Calculated properties

fragmentation of VO into vanadium and oxygen atoms in the vapor phase by ωB97M-V//ωB97X-D3(BJ) (remark: not checked against measurements; unsure, as CCSD(T) disagrees; a ground state's spin is unsure) => dissociation energy at 0 K 6.05 eV
gas-phase dissociation RuCpMe(CO)2 → RuCpMe(CO) + CO by PBE0-D3(BJ)//ωB97X-D3(BJ) (remark: not checked against measurements) => dissociation energy at 0 K 2.27 eV
the gas-phase dissociation FeO(OH) → Fe(OH) + O by PBE0-D3(BJ)//ωB97X-D3(BJ) (remark: not checked against measurements; a ground state's spin is unsure) => dissociation energy at 0 K 4.38 eV
gas-phase dissociation BCl3(SMe2) → BCl2(SMe2) + Cl by r²SCAN-D4//ωB97X-D3(BJ) (remark: not checked against measurements) => dissociation energy at 0 K 4.53 eV
gas-phase dissociation TiCl3(NEt2) → TiCl3 + NEt2 by B2GP-PLYP-D3(BJ)//ωB97X-D3(BJ) (remark: not checked against measurements) => dissociation energy at 0 K 3.44 eV
dissociation of CFCl<sub>3</sub> into CCl<sub>3</sub> and F in the gas phase by ωB97M-V//ωB97X-D3(BJ) (remark: not checked against measurements) => dissociation energy at 0 K 4.54 eV
gas-phase dissociation Hf(NH2)2(NMe2) → Hf(NH2)2 + NMe2 by r²SCAN-D4//ωB97X-D3(BJ) (remark: not checked against measurements; the spin-orbit correction may lower a closed shell slightly too much) => dissociation energy at 0 K 4.11 eV
unimolecular decomposition of PbOCl2(g) to PbCl2(g) and O(g) by PBE0-D3(BJ)//ωB97X-D3(BJ) (remark: not checked against measurements) => dissociation energy at 0 K 0.83 eV
dissociation of Ta(O)H into TaO and H in the gas phase by r²SCAN-D4//ωB97X-D3(BJ) (remark: not checked against measurements; a ground state's spin is unsure) => dissociation energy at 0 K 2.75 eV
gas-phase dissociation SiMe2F → SiMeF + CH3 by CCSD(T)//ωB97X-D3(BJ) (remark: not checked against measurements) => dissociation energy at 0 K 2.30 eV
dissociation of ZrHF<sub>2</sub> into ZrF<sub>2</sub> and H in the gas phase by B2GP-PLYP-D3(BJ)//ωB97X-D3(BJ) (remark: not checked against measurements; a ground state's spin is unsure) => dissociation energy at 0 K 3.16 eV
the gas-phase dissociation Mo(SiH3)F5 → MoF5 + SiH3 by PBE0-D3(BJ)//ωB97X-D3(BJ) (remark: not checked against measurements) => dissociation energy at 0 K 0.89 eV